| compound | symmetry | system | method | remark | computed bandgap energy [eV] |
|---|---|---|---|---|---|
| Mg2CdCo3O6 | R3 | - | DFT (PBEsol) | not the ground state | 0.00 |
| Th2Sn | I4/mcm | cell parameters taken from Th2Ge | r2SCAN+SOC | - | 0.00 |